At the PBEsol on HSE06 geometries level, the point defect V<sub>Al</sub> in theta-Al<sub>2</sub>O<sub>3</sub> (charge -1, spin 1, on the Al site with 4 O at a mean 1.77 Å, about C2h symmetry, nucleus: Al with 4 O at 1.75 to 1.80 Å, 4.33 Å from the atom with the most spin, mean of 4 alike) (remark: the isotropic part lacks core polarization) shows an isotropic ²⁷Al hyperfine coupling a of 0.29 MHz and an axial ²⁷Al hyperfine coupling b (A∥ = a + 2b) of 0.15 MHz. According to GGA-PBEsol, Ru self-diffusion along the coincidence interface of Ru(0001) with TiN(001) (matched at 16:11 surface cells, rotated by 4.3°, TiN strained by 3.1% and -0.2%) (remark: the same calculation in r2SCAN missed its lab check; an idealized interface) has a migration barrier of the Ru vacancy (along [2-1-10]) of 2.12 eV, a migration barrier of the Ru vacancy (along [01-10]) of 2.12 eV, a migration barrier of the Ru self-interstitial (along [2-1-10]) of 0.97 eV and a migration barrier of the Ru self-interstitial (along [01-10]) of 0.97 eV. At the DD-PBE0 level, one added water molecule (whole or as two hydroxyls) in amorphous In-Ga oxide (In:Ga = 3:1) (at a site beside a void where it rests at charge 0 as two hydroxyls, with O bonded to Ga at 1.97 Å, In at 2.23 Å, In at 2.63 Å, and O bonded to Ga at 1.91 Å, In at 2.28 Å) (remark: a learned potential made the glass; not checked against measurements, and a related check on crystals missed; one site in one model) shows an energy as two hydroxyls less that as the whole molecule of -0.87 eV. According to PBEsol on rescaled r²SCAN geometries, a free-standing 0.78 nm diameter [111] nanowire of Al<sub>3</sub>Sc (Pm-3m, cubic) (20 atoms per repeat, as Al15Sc5) (remark: not checked against measurements; run without spin, though it may be magnetic) has an excess energy over the bulk crystal (0 K) of 0.957 eV/atom and an excess energy per nominal surface area (0 K) of 1.77 J/m².